Calculated properties

compound  space group  theory  remark  result  measured
GeO5Sr3  #130  DFT-HSE06  -  computed band gap 4.6 eV  -
BaCuHoS3  #63  the study of doping limits (r2SCAN, against HSE06's band edges)  -  n-type doping limit below the CBM 0.34 eV; lowest Fermi level attainable by p-type doping, referenced to the VBM -0.42 eV  -
AlGeTe  #166  r2SCAN+D4  -  atomic volume 28 Å³ per atom  -
Cd2HgO5Si  #129  DFT-r2SCAN  -  bulk modulus K 133 GPa  -
Ge24MoNaSn6Te32  #1  r2SCAN+rVV10  -  enthalpy of formation -0.1 eV atom⁻¹  -
Mo3Te4  #148  r2SCAN+rVV10  -  shear elastic modulus 16 GPa; tensile modulus 42 GPa  -
HgO7Zn6  #173  r2SCAN+rVV10  -  shear elastic modulus 33 GPa; tensile modulus 93 GPa  -
Al3B8Na  #191  a learned potential, on a structure that the potential relaxed and DFT didn't  -  MLIP-relaxed volume (no DFT relaxation) 9.06 Å³ per atom; MLIP formation energy (MLIP-relaxed structure, no DFT relaxation) -0.065 eV atom⁻¹; MLP-predicted formation energy with respect to competing phases for a structure relaxed by the MLP only, without DFT 61 meV atom⁻¹  -
AsB7O12  #14  DFT-r2SCAN  -  magnetic moment per atom 0.0 Bohr magnetons per atom  -
KCuZnTiSe3S  Ama2  DFT-r2SCAN  -  bulk modulus K 22 GPa  -
alpha-vanadium pentoxide (001)  #59  r2SCAN+rVV10  -  semilocal ionization energy 8.91 eV; semilocal electron affinity χ = E_vac − EC 6.86 eV  V2O5 (Pmmn): electron affinity = 6.46 eV
Ba4Te3  Pm-3m  r2SCAN+rVV10  -  magnetic moment per atom 0.0 Bohr magnetons per atom  -
MnMoN2  P63/mmc  DFT-r2SCAN  -  computed band gap 0.8 eV  -
Al3In4MgN12SbSnZn2  #1  G0W0 from r2SCAN (with r2SCAN's spin-orbit coupling added)  -  computed direct QP gap (G₀W₀+SOC) 2.19 eV; computed offset of the smallest direct gap above the band gap in G0W0 with SOC 0.00 eV  -
Ba10O41Tb20  #6  DFT-r2SCAN  -  atomic volume 16 Å³ per atom  -
Li7Ag5Sc4Sn4O20  C2/m  r2SCAN+rVV10  -  ρ_calc 5.55 g/cc; energy relative to competing phases 35 meV atom⁻¹; cohesive energy 5.04 eV atom⁻¹  -
Bi3OSr5 (100)  #140  DFT-r2SCAN  -  r²SCAN adsorption energy E_ads of molecularly adsorbed NH3 -0.88 eV  -
Sr4Sn5As6  P3m1  r2SCAN+rVV10  -  ρ_calc 5.38 g/cc; energy relative to competing phases 73 meV atom⁻¹; cohesive energy 3.64 eV atom⁻¹; density of states at the Fermi energy 0.20 per eV per atom  -
HgNb3 (001)  #129  DFT-r2SCAN  -  surface energy per unit area 0.7 J/m^2  -
Al3CoNb2  #166  DFT-r2SCAN  -  enthalpy of formation -0.5 eV atom⁻¹  -
InBO3  C2/c  DFT-r2SCAN  -  ρ_calc 5.74 g/cc; energy relative to competing phases 115 meV atom⁻¹; cohesive energy 5.57 eV atom⁻¹  -
Hf2LaN3  #186  DFT-r2SCAN  -  shear elastic modulus 132 GPa; tensile modulus 329 GPa  -
Mg3Mo2O9 (100)  #62  DFT-r2SCAN  perhaps lowered by a distortion  surface energy per unit area 0.7 J/m^2  -
CuK2Se4V  #70  r2SCAN+rVV10  -  bulk modulus K 24 GPa  -